Within a study of an altermagnet's splitting in HSE06 (with r2SCAN's k-mesh correction), CuFeO(AsO4) (space group C2/c) is found to have a mean altermagnetic splitting in HSE06 of 0.088 eV. Within a test of r2SCAN+U's magnetic order (no splitting calculated), PdFeF₆ (space group P1̄, #2) is found to have a mean altermagnetic splitting in HSE06 of 0.000 eV.